DFT results

## rhombohedral Al₂Cu₄Ni in #160, biaxially strained by +2.25% in the (0001) plane
DFT (PBEsol) results
average DOS within approximately ±0.2 eV of the Fermi level: 0.388 states/eV per atom

## orthorhombic LaPt₄Si₄Y in #65, uniaxial [100] strain of +0.5%
r2SCAN meta-GGA results
average DOS within approximately ±0.2 eV of the Fermi level: 0.333 states/eV per atom
strain energy Es: 0.039 meV per atom
uniaxial stress (tension positive): 0.336 GPa

## rhombohedral IrRuSi₄ in #166
SCAN results
average DOS within approximately ±0.2 eV of the Fermi level: 0.530 states/eV per atom

## W3Mn3Pt2 in P-6m2, +1.5% biaxial strain in the (11-20) plane
DFT (PBE) results
average DOS within approximately ±0.2 eV of the Fermi level: 0.958 states/eV per atom
strain energy Es: 8.939 meV per atom
⟨σ∥⟩ (tension positive): 6.565 GPa

## EuZn2CSe in P3m1
DFT (PBE) results
remark: doubtful
average DOS within approximately ±0.2 eV of the Fermi level: 0.325 states/eV per atom
degree of spin polarisation around EF: 96.78 %

## B1 vanadium carbide, biaxially strained by -2% in the (001) plane
DFT-LDA results
average DOS within approximately ±0.2 eV of the Fermi level: 0.509 states/eV per atom
mean Fermi speed: 5.048 10⁵ m/s
strain energy Es: 20.13 meV per atom
⟨σ∥⟩ (tension positive): -18.67 GPa

## tetragonal AlSn₂ in #139, uniaxial [110] strain of -1.5%
DFT (PBE) results
average DOS within approximately ±0.2 eV of the Fermi level: 0.558 states/eV per atom
uniaxial stress (tension positive): 0.873 GPa

## tetragonal AgIn₂Sn₂ in #139, uniaxial [110] strain of -1%
DFT (PBEsol) results
average DOS within approximately ±0.2 eV of the Fermi level: 0.412 states/eV per atom
uniaxial stress (tension positive): -0.315 GPa